Simulation summary

WC run on hcp Mn [P63/mmc], at 6 GPa (remark: doubtful: it includes the strain energy of another functional's geometry) finished: enthalpy relative to the bcc structure = -116.1 meV/atom